| compound | space group | method | result |
|---|---|---|---|
| AlAu4AgSc2 | R-3m | r2SCAN | ρλ along the worst axis 12.8 ×10⁻¹⁶ Ω m² |
| Al3MoZr4 | P4/mmm | r2SCAN | ρλ along the worst axis 66.4 ×10⁻¹⁶ Ω m² |
| InPd4Fe | C2/m | r2SCAN | ρλ along the worst axis 13.6 ×10⁻¹⁶ Ω m²; degree of spin polarization of the current 56 % |
| Sc3CoCu2 | Cmmm | r2SCAN | ρλ along the worst axis 21.0 ×10⁻¹⁶ Ω m² |
| Ir4EuB4 | P42/n | r2SCAN | ρλ along the worst axis 49.5 ×10⁻¹⁶ Ω m² |
| Y2AuAl2 | C2/m | r2SCAN | ρλ along the worst axis 43.9 ×10⁻¹⁶ Ω m² |
| MoO2F | Cm | r2SCAN+U | ρλ along the worst axis 553 ×10⁻¹⁶ Ω m² |
| In3AgLa6 | P21/m | r2SCAN | ρλ along the worst axis 43.6 ×10⁻¹⁶ Ω m² |